Crystal, Space group, Theory, Result
Cu1 Se4 Zn3, P-43m, r2SCAN meta-GGA, bulk modulus 66 GPa
Mn1 O4 Ta1, C2/m, r2SCAN+U, elastic constant (C11) 223 GPa; elastic constant (C12) 145 GPa; elastic constant (C13) 94.3 GPa; elastic constant (C22) 347 GPa; elastic constant (C23) 80.6 GPa; elastic constant (C33) 400 GPa
Ba3 In2 Zn4, C2/m, r2SCAN meta-GGA, volume 30 Å³ per atom
Fe6 Si5, C2/m, r2SCAN meta-GGA, plasma frequency 2.61 eV; rms Fermi velocity 2.55 ×10⁵ m/s; resistivity times mean free path 23.5 ×10⁻¹⁶ Ω m²; lowest plasma frequency 2.30 eV; highest plasma frequency 2.87 eV; resistivity times mean free path along best axis 20.2 ×10⁻¹⁶ Ω m²
Br2 Ca7 H12, P-6, r2SCAN + SOC, r2SCAN gap with the coupling 4.08 eV
Ba2 Pd1 Rh3 Sb4, P-4m2, r2SCAN meta-GGA, "electrons per atom (filled shells, Ba 5p) 6.0; band centre from the Fermi level (filled shells, Ba 5p) -13.30 eV; electrons per atom (filled shells, Rh 4d) 8.6; band centre from the Fermi level (filled shells, Rh 4d) -2.27 eV; electrons per atom (filled shells, Pd 4d) 9.4; band centre from the Fermi level (filled shells, Pd 4d) -3.18 eV"
Al1 Ca1 Zn11, C2/m, r2SCAN meta-GGA, reflectance (450 nm) 75 %; reflectance (550 nm) 75 %; reflectance (633 nm) 74 %; reflectance (650 nm) 74 %
TaPd4Pt4, I4/mmm, r2SCAN meta-GGA, mean Bader charge (Ta) 1.87 e; mean Bader charge (Pd) -0.05 e; mean Bader charge (Pt) -0.42 e
Co2 Ga1 Ge1, P4/mmm, r2SCAN meta-GGA, interband ε2 (0.5 eV) 47; interband ε2 (0.75 eV) 18; interband ε2 (1 eV) 11; interband ε2 (1.25 eV) 10; interband ε2 (1.5 eV) 11; interband ε2 (2 eV) 15
Bi4 Mg1 Rh2, R-3m, r2SCAN+rVV10, field gradient Vzz (Mg) -2.72 ×10²¹ V/m²; field gradient's asymmetry (Mg) 0.00; quadrupole coupling size (Mg) 13.1 MHz; highest NQR line (Mg) 3.93 MHz; field gradient Vzz (Rh) 2.18 ×10²¹ V/m²; field gradient's asymmetry (Rh) 0.00
Ba4 Ca1 Cu2 F28 Fe4, C2, r2SCAN+U, energy above hull 46 meV/atom; density 4.49 g/cm³
F1 S2 Sn1 Sr1, P4/nmm, r2SCAN meta-GGA, interband ε2 (0.5 eV) 1.5; interband ε2 (0.75 eV) 0.01; interband ε2 (1 eV) 0.25; interband ε2 (1.25 eV) 0.86; interband ε2 (1.5 eV) 1.6; interband ε2 (2 eV) 4.7